Computed values

r²SCAN run on Ga1 Mg2 O6 Sb1 (space group R3) finished: highest piezoelectric coupling k² for thickness-longitudinal vibration = 1.0 %, maximum longitudinal piezoelectric strain coefficient = 3.1 pC/N, maximum longitudinal piezoelectric constant e_33 = 0.55 C/m2, maximum effective transverse piezoelectric coefficient e31,f = 0.53 C/m2, piezoelectric voltage coefficient g_33 along the direction of its maximum = 30.9 mV m/N, largest ratio of the squared effective piezoelectric coefficient e31,f to the absolute permittivity = 3.0 GPa
r²SCAN run on MgO (magnesia) (space group F-43m) finished: highest piezoelectric coupling k² for thickness-longitudinal vibration = 6.3 %, maximum longitudinal piezoelectric strain coefficient = 5.1 pC/N, maximum longitudinal piezoelectric constant e_33 = 0.90 C/m2, maximum effective transverse piezoelectric coefficient e31,f = 0.78 C/m2, piezoelectric voltage coefficient g_33 along the direction of its maximum = 90.9 mV m/N, largest ratio of the squared effective piezoelectric coefficient e31,f to the absolute permittivity = 12.1 GPa
r²SCAN run on Ba1 Ge1 Se4 Zn1 (space group Ama2) finished: highest piezoelectric coupling k² for thickness-longitudinal vibration = 0.415 %, maximum longitudinal piezoelectric strain coefficient = 3.9 pC/N, maximum longitudinal piezoelectric constant e_33 = 0.12 C/m2, maximum effective transverse piezoelectric coefficient e31,f = 0.10 C/m2, piezoelectric voltage coefficient g_33 along the direction of its maximum = 50.8 mV m/N, largest ratio of the squared effective piezoelectric coefficient e31,f to the absolute permittivity = 0.1 GPa
r2SCAN+rVV10 run on ordered MgTe0.75S0.25 (space group Pmm2) finished: highest piezoelectric coupling k² for thickness-longitudinal vibration = 1.0 %, maximum longitudinal piezoelectric strain coefficient = 5.1 pC/N, maximum longitudinal piezoelectric constant e_33 = 0.22 C/m2, maximum effective transverse piezoelectric coefficient e31,f = 0.20 C/m2, piezoelectric voltage coefficient g_33 along the direction of its maximum = 77.0 mV m/N, largest ratio of the squared effective piezoelectric coefficient e31,f to the absolute permittivity = 0.6 GPa
r²SCAN run on Ca1 O1 Se1 Zn1 (space group P6_3mc) finished: highest piezoelectric coupling k² for thickness-longitudinal vibration = 3.1 %, maximum longitudinal piezoelectric strain coefficient = 7.8 pC/N, maximum longitudinal piezoelectric constant e_33 = 0.60 C/m2, maximum effective transverse piezoelectric coefficient e31,f = 0.76 C/m2, piezoelectric voltage coefficient g_33 along the direction of its maximum = 71.0 mV m/N, largest ratio of the squared effective piezoelectric coefficient e31,f to the absolute permittivity = 5.7 GPa
r2SCAN+rVV10 run on In2 S2 Se1 (space group I4_1md) finished: highest piezoelectric coupling k² for thickness-longitudinal vibration = 1.1 %, maximum longitudinal piezoelectric strain coefficient = 6.88 pC/N, maximum longitudinal piezoelectric constant e_33 = 0.17 C/m2, maximum effective transverse piezoelectric coefficient e31,f = 0.23 C/m2, piezoelectric voltage coefficient g_33 along the direction of its maximum = 112.7 mV m/N, largest ratio of the squared effective piezoelectric coefficient e31,f to the absolute permittivity = 0.9 GPa
a symmetry test for piezoelectricity run on Cr1 Cs1 O8 S2 (space group C2/m) finished: highest piezoelectric coupling k² for thickness-longitudinal vibration = 0.0 %, maximum longitudinal piezoelectric strain coefficient = 0.0 pC/N, abs(d_33) = 0.0 pC/N, maximum longitudinal piezoelectric constant e_33 = 0.00 C/m2, maximum effective transverse piezoelectric coefficient e31,f = 0.00 C/m2, piezoelectric voltage coefficient g_33 along the direction of its maximum = 0.0 mV m/N
r²SCAN run on Al5 Sb3 Te3 (space group Pmm2) finished: highest piezoelectric coupling k² for thickness-longitudinal vibration = 0.3 %, maximum longitudinal piezoelectric strain coefficient = 2.1 pC/N, maximum longitudinal piezoelectric constant e_33 = 0.15 C/m2, maximum effective transverse piezoelectric coefficient e31,f = 0.09 C/m2, piezoelectric voltage coefficient g_33 along the direction of its maximum = 22.2 mV m/N, largest ratio of the squared effective piezoelectric coefficient e31,f to the absolute permittivity = 0.1 GPa
r2SCAN, with HSE06's ε∞ run on Mn1 O7 Y3 (space group C222_1) finished: highest piezoelectric coupling k² for thickness-longitudinal vibration = 0.0 %, piezoelectric voltage coefficient g_33 along the direction of its maximum = 4.1 mV m/N, largest ratio of the squared effective piezoelectric coefficient e31,f to the absolute permittivity = 0.1 GPa, k²_max (thickness-shear mode) = 0.1 %
r2SCAN+rVV10 run on K2SeS2 (space group Cmc21) finished: highest piezoelectric coupling k² for thickness-longitudinal vibration = 3.8 %, maximum longitudinal piezoelectric strain coefficient = 8.9 pC/N, maximum longitudinal piezoelectric constant e_33 = 0.35 C/m2, maximum effective transverse piezoelectric coefficient e31,f = 0.23 C/m2, piezoelectric voltage coefficient g_33 along the direction of its maximum = 114.1 mV m/N, largest ratio of the squared effective piezoelectric coefficient e31,f to the absolute permittivity = 0.8 GPa
r²SCAN run on MgGa2SnN4 (space group I-42m) finished: highest piezoelectric coupling k² for thickness-longitudinal vibration = 1.1 %, maximum longitudinal piezoelectric strain coefficient = 2.3 pC/N, maximum longitudinal piezoelectric constant e_33 = 0.58 C/m2, maximum effective transverse piezoelectric coefficient e31,f = 0.54 C/m2, piezoelectric voltage coefficient g_33 along the direction of its maximum = 25.5 mV m/N, largest ratio of the squared effective piezoelectric coefficient e31,f to the absolute permittivity = 3.3 GPa
r²SCAN run on weberite-type Y3TaO7 (space group C222_1) finished: highest piezoelectric coupling k² for thickness-longitudinal vibration = 0.0 %, maximum longitudinal piezoelectric strain coefficient = 0.8 pC/N, maximum longitudinal piezoelectric constant e_33 = 0.14 C/m2, maximum effective transverse piezoelectric coefficient e31,f = 0.27 C/m2, piezoelectric voltage coefficient g_33 along the direction of its maximum = 4.2 mV m/N, largest ratio of the squared effective piezoelectric coefficient e31,f to the absolute permittivity = 0.4 GPa
r2SCAN+rVV10, with HSE06's ε∞ run on Gd1 I6 K2 Tl1 (space group R3) finished: highest piezoelectric coupling k² for thickness-longitudinal vibration = 0.6 %, largest ratio of the squared effective piezoelectric coefficient e31,f to the absolute permittivity = 0.2 GPa
r²SCAN run on Cd1 Te3 Zn2 (space group Cc) finished: highest piezoelectric coupling k² for thickness-longitudinal vibration = 0.0 %, maximum longitudinal piezoelectric strain coefficient = 0.8 pC/N, maximum longitudinal piezoelectric constant e_33 = 0.04 C/m2, maximum effective transverse piezoelectric coefficient e31,f = 0.04 C/m2, piezoelectric voltage coefficient g_33 along the direction of its maximum = 7.9 mV m/N, largest ratio of the squared effective piezoelectric coefficient e31,f to the absolute permittivity = 0.0 GPa
a symmetry test for piezoelectricity run on Ca2 Fe1 Li1 N2 (space group P4_2/mnm) finished: highest piezoelectric coupling k² for thickness-longitudinal vibration = 0.0 %, maximum longitudinal piezoelectric strain coefficient = 0.0 pC/N, abs(d_33) = 0.0 pC/N, maximum longitudinal piezoelectric constant e_33 = 0.00 C/m2, maximum effective transverse piezoelectric coefficient e31,f = 0.00 C/m2, piezoelectric voltage coefficient g_33 along the direction of its maximum = 0.0 mV m/N
r²SCAN run on BeO (beryllia) (space group F-43m) finished: highest piezoelectric coupling k² for thickness-longitudinal vibration = 0.0 %, maximum longitudinal piezoelectric strain coefficient = 0.1 pC/N, maximum longitudinal piezoelectric constant e_33 = 0.06 C/m2, maximum effective transverse piezoelectric coefficient e31,f = 0.05 C/m2, piezoelectric voltage coefficient g_33 along the direction of its maximum = 2.2 mV m/N, largest ratio of the squared effective piezoelectric coefficient e31,f to the absolute permittivity = 0.0 GPa